First-principles data

formula; space group; case; theory; remark; result; measured
cesium hexachloroplumbate(IV) (Cs2PbCl6); P-3, trigonal; neutral Cs vacancy, 27-atom cell; r2SCAN; -; "cell spin magnetic moment 0.998 Bohr magnetons; max. atomic spin moment m_s 0.076 Bohr magnetons"; -
magnesium germanium phosphide (MgGeP2); Fdd2, orthorhombic; -; evGW@r2SCAN; -; median of the optical transition energies 5.178 eV; -
silicon (Si); Ia-3, cubic; (1 1 0) face, 9.3 Å film, hydrogen-capped; r2SCAN; -; EA 4.04 eV; -
Zr3O; P6322; Pd substituting for Zr, 1 in 18; HSE06; -; substitutional energy 0.32 eV; -
Hf2Zr2VS10; P3m1, trigonal; Cl-for-S substitution (site 2 of 10), 1 in 30; r2SCAN+D3(BJ); doubtful: the moment doesn't fit the electron count, so bands are partly filled on this k-mesh; "cell spin magnetic moment 2.792 Bohr magnetons; max. atomic spin moment m_s 1.310 Bohr magnetons"; -
PtAu; P6_3/mmc, hexagonal; -; r2SCAN+SOC; -; density of states within about 0.4 eV of the Fermi energy 0.611 states/eV per atom; -
TiTaW2(1 1 0); F-43m, cubic; 9.0 Å film; N12; doubtful: it includes the strain energy of another functional's geometry; surface formation energy 2.82 J m-2; -
ZrCoSi2; Immm; Nb substituting for Zr (14-fold site), 1 in 8; r2SCAN; -; substitutional energy 1.72 eV; -
SrMgSi(1 0 0); Pnma, orthorhombic; 3.9 Å film; HSE12s; doubtful; work function Φ 3.06 eV; -
HfZr2S2Te2Se2; Cm, monoclinic; -; r2SCAN+D3(BJ); -; "density of states within about 0.4 eV of the Fermi energy 0.178 states/eV per atom; mixing enthalpy with respect to Cm HfZr2S2Se4 and Cm HfZr2S2Te4 5.016 meV atom⁻¹"; -
ScZrP2; P4/mmm; (110) surface, 10.5 Å film; r2SCAN; doubtful; work function Φ 3.66 eV; -
CrSbSe(0 0 1); P2_13, cubic; 12.6 Å film; HSE06; -; theoretical VBM–CBM gap 0.58 eV; -
LiScAuAl(1 1 0); F-43m, cubic; 6.8 Å film; PBEsol; -; work function Φ 3.34 eV; -
Ba2MgF6; P-3m1, trigonal; -; HSE06; -; atomic volume 14.4 Å³/atom; -
Cd2OSe(1 1 0); I-42d, tetragonal; 3.9 Å film; r2SCAN+D4; -; theoretical direct band gap 2.204 eV; -
K5H4F(1 0 0); Immm, orthorhombic; 3.9 Å film; r2SCAN; -; theoretical direct band gap 3.338 eV; -
Ti5Ir6Zn; Immm; (001) surface, 18.5 Å film; PBEsol; -; surface formation energy 2.70 J m-2; -
IGZO (InGaZnO4); R3m, rhombohedral; Cd-for-In substitution, 1 in 4; AM05; -; "cell spin magnetic moment 0.994 Bohr magnetons; max. atomic spin moment m_s 0.147 Bohr magnetons"; -
Sc4Ir3; R-3m; (0001) surface, 14.6 Å film; PBEsol; -; work function Φ 2.89 eV; -
Pt2AuGa2(1 0 0); P4/mbm, tetragonal; 7.4 Å film; HSE06; -; density of states within about 0.2 eV of the Fermi energy 0.276 states/eV per atom; -
LiCa4Sc3; Cmmm, orthorhombic; -; HSE06; -; formation energy from the elements 0.29 eV per atom; -
Ca2PtNi3; R-3m, rhombohedral; neutral interstitial N, 24-atom cell, from the pure elements; HSE06; doubtful: it includes the strain energy of another functional's geometry; E_f -0.52 eV; -
MnFe3Co3Pt; P4mm, tetragonal; neutral Fe-on-Pt antisite, 32-atom cell, from the pure elements; r2SCAN; "not the ground state; doubtful: it includes the strain energy of another functional's geometry"; E_f 1.16 eV; -
Y3GaSi3; Imm2; (100) surface, 9.7 Å film; WC; -; work function Φ 3.76 eV; -
platinum sesquisulfide (Pt2S3); R-3m, rhombohedral; neutral Pt vacancy (3-fold site), 40-atom cell; LDA; -; density of states within about 0.4 eV of the Fermi energy 0.261 states/eV per atom; -
Heusler FeCo2Ga; -; Rh-for-Fe substitution, 1 in 8; r2SCAN; doubtful: it includes the strain energy of another functional's geometry; substitutional energy 0.99 eV; -
SrFe2P2(1 0 1); I4/mmm, tetragonal; 10.7 Å film; PBEsol; -; theoretical VBM–CBM gap 0.00 eV; bulk SrFe2P2 (I4/mmm): band gap 0 eV (a metal, no gap)
MgCdS2; Pmc21; (010) surface, 21.1 Å film; LDA; -; theoretical VBM–CBM gap 2.02 eV; -
RuCoCu(10-10); P-3m1, trigonal; 6.7 Å film; r2SCAN; doubtful; work function Φ 4.51 eV; -
MnCo2Ge; Fm-3m, cubic; Fe-for-Mn substitution, 1 in 8; PBEsol+DMFT; -; "largest long-lived d-shell local moment in the paramagnetic state 3.416 Bohr magnetons; max. d-shell μ_inst 3.594 Bohr magnetons"; -
Sc3Se; P1, triclinic; neutral Sc vacancy (14-fold site), 32-atom cell; r2SCAN; -; "average outward breathing displacement of the defect's nearest neighbours 0.028 angstrom; maximum host-atom displacement 0.318 angstrom"; -
TiAs2-type hafnium diantimonide(0 1 0); -; 18.7 Å film; PBEsol; -; work function Φ 4.87 eV; -